Simulation summary

We ran r²SCAN+D3(BJ)-ATM on As substituting for O in B1 burnt lime (1 out of 16) and found that its net spin magnetization integrated over the cell is 1 μ_B and its largest single-site spin moment (m_max) is 0.465 μ_B.

We ran r²SCAN-L on LaBi3In4O12 [Pm] (remark: doubtful: it includes the strain energy of another functional's geometry) and found that its excess enthalpy over a mechanical mixture of Pnma BiInO₃ and Pnma LaInO₃ is 1.672 meV per atom.